Calculated properties

Formula, Space group, Case, Theory, Remark, Result
Ta3TiW2C3, P3m1, -, MACE-MPA-0 (machine-learned potential), -, lowest zone-center optical phonon frequency (negative if imaginary) 41.86 1/cm
Al4Ru2PtCo, "P4mm, No. 99", -, HSE06, -, calculated bandgap 0.0 eV
Hg2CdMgTe4, "R3m, No. 160", -, HSE06, -, V/N 35 Å³ per atom
W5Nb4, "I4/mmm, No. 139", -, HSE06, -, density of electronic states g(E) within roughly 0.2 eV on either side of the Fermi level 0.510 states/eV per atom
Zr2Cr2CN3, Imm2, no spin, r2SCAN, -, calculated bandgap 0.0 eV
IrZr2Si2, "Immm, No. 71", -, LDA, "doubtful: the average over energy may be far from the value at the Fermi level itself, and can even change the other way", density of electronic states g(E) within roughly 0.2 eV on either side of the Fermi level 0.563 states/eV per atom
TiCaP2O8, "C2/m, No. 12", -, MACE-MPA-0 (machine-learned potential), -, Voigt–Reuss–Hill shear modulus 49.33 GPa; VRH-averaged elastic modulus E 119.3 GPa; Poisson's ratio (Hill) 0.209; longitudinal sound speed in the polycrystalline material 6.675 km s⁻¹; shear sound speed (polycrystalline) 4.049 km s⁻¹; Debye temperature from elastic constants 569.8 K
Bi3La6PTe2, "C2/m, No. 12", -, PET-MAD-S 1.6 (machine-learned potential), -, V/N 34 Å³ per atom
CaAu4Bi4, I4/m, -, PET-OMat-S (machine-learned potential), -, lowest zone-center optical phonon frequency (negative if imaginary) 27.03 1/cm
Ni2Fe3, "P-3m1, No. 164", on the lattice of Al3Ni2, r2SCAN, -, calculated bandgap 0.0 eV
Y2CN2O2, "P-3m1, No. 164", -, LDA, -, enthalpy of formation -2.6 eV/atom
As4S3Te3, -, "sheet, +3% biaxial strain in its plane", LDA, doubtful, E_vac − E_CBM 5.3 eV